Zn4MgS5 (#160), +3% biaxial strain in the (0001) plane | DFT-PBE | hole effective mass mh* harmonically averaged over directions 0.485 m0
SnGeBi4Te8, sheet | DFT (r2SCAN) | hole effective mass mh* harmonically averaged over directions 0.606 m0
AlFe3O6 (#146) | DFT-PBE (remark: doubtful) | hole effective mass mh* harmonically averaged over directions 1.349 m0
Ga4Cl7 (#166) | DFT (r2SCAN) | hole effective mass mh* harmonically averaged over directions 2.744 m0
ZrSi7C8 (#156) | DFT-PBE | hole effective mass mh* harmonically averaged over directions 0.883 m0
SnCs2BrClI4 (#107) | r²SCAN+D3(BJ) (remark: doubtful) | hole effective mass mh* harmonically averaged over directions 0.778 m0
NbNO (#109), at 4 GPa | DFT-PBE | hole effective mass mh* harmonically averaged over directions 0.484 m0
ScNaRbCsF6 (#129) | rev-vdW-DF2 (remark: doubtful) | hole effective mass mh* harmonically averaged over directions 5.290 m0 | highest phonon frequency at q = 0 for the cell used in the calculation 502.8 cm-1
SnZnO2 (#99) | PBE+D2 (remark: doubtful) | hole effective mass mh* harmonically averaged over directions 1.102 m0
Na5LiS6 (Amm2), +1.6% biaxial strain in the (010) plane | DFT-PBE | hole effective mass mh* harmonically averaged over directions 0.977 m0
SnGeSi2O8 (#44), -1% biaxial strain in the (001) plane | DFT-PBEsol | hole effective mass mh* harmonically averaged over directions 1.277 m0 | strain energy per atom 2.574 meV/atom | average in-plane stress (σxx + σyy)/2 (tensile > 0) -4.051 GPa
Pb2SbBr (#156), +1.5% biaxial strain in the (0001) plane, other dimensions held | DFT (r2SCAN) (remark: doubtful) | hole effective mass mh* harmonically averaged over directions 0.953 m0